Compound  Case  Functional  Remark  Vertical photoionization energy (electron release from charge 0) [eV]
baddeleyite (ZrO2)  substitutional chlorine on the oxygen site (ClO), on O bonded to 3 Zr at 2.09 Å on average, magnetization 0 μB per cell at charge +1 and 1 μB per cell at charge 0  DD-r2SCAN  such values missed their lab check  1.65